DFT results

The etch step (*O)2SiF2 + CF2(g) → (*O)SiF2-CF2-*O (CF2 inserting into the Si-O back bond; once the site has reacted with 1 HF) on α-cristobalite SiO₂(101) slab terminated with F at an areal density of 4.9 nm⁻² (lateral cell size: 1.63 nm²) was studied in r2SCAN+rVV10 (remark: this method missed its lab check on barriers), where its Ea (from the adsorbed state) equals 0.49 eV, its barrier height relative to the separated reactants equals 0.25 eV, its activation energy of the reverse reaction equals 1.11 eV and its largest energy rise from any state to a later one on the reaction profile (overall barrier) equals 0.49 eV.

Within r2SCAN+rVV10, the etch step (*Si)SiF3 + HF(g) + H2O(g) → *SiH + H2O(g) + SiF4(g) (HF breaking the last Si-Si back bond, with H2O as the proton's relay) on Si(111), with one H on each top Si atom (1.15 nm² cell) (remark: this method missed its lab check on barriers; a lower path may exist) is found to have an Ea (from the adsorbed state) of 1.42 eV, a barrier height relative to the separated reactants of 0.60 eV and a reverse activation energy relative to the adsorbed products of 2.17 eV.